With hybrid DFT (HSE06), we obtain for a (110)-oriented surface of Rh<sub>5</sub>Al (#123) (7.7-Å-thick slab) a computed energy band gap of 0.00 eV.
Calculations on ScInN<sub>2</sub> (#51) with DFT (r2SCAN) yield a CBM effective mass of 0.40 m_0.
Calculations on Mg<sub>2</sub>Al<sub>3</sub>GaO<sub>8</sub> (#166) with G0W0+BSE yield a n at 589 nm including e–h interaction of 1.762.
Calculations on Se substituting for Cl in K4AuCl3 (Pm-3m) (1 in 12) with r2SCAN+D4 yield a total spin moment m<sub>s</sub> of the cell of 1 Bohr magnetons and a maximum site-projected spin moment of 0.753 Bohr magnetons.